{"formula": "Ta₂TiVN₄", "sg": "P4mm, tetragonal", "xc": "vdW-DF3-opt2", "electronic density of states near the Fermi level (within about 0.2 eV) [states/eV per atom]": 0.535}
{"formula": "Zn₆S₂TeSe₃", "sg": "P1, triclinic", "xc": "OFR2", "remark": "doubtful: it includes the strain energy of another functional's geometry", "Zn₃SSe₂–Zn₃STe₂ mixing energy (Cc endmembers as reference) [meV atom⁻¹]": 8.464}
{"formula": "Ti₂GeO", "sg": "R3̄m, rhombohedral", "xc": "SevenNet-0 (machine-learned potential)", "cell volume per atom [Å³/atom]": 13}
{"formula": "ZrScRh10", "sg": "C2/m", "case": "-0.75% uniaxial strain along [100]", "xc": "PET-OMAD-S (machine-learned potential)", "cell volume per atom [Å³/atom]": 14}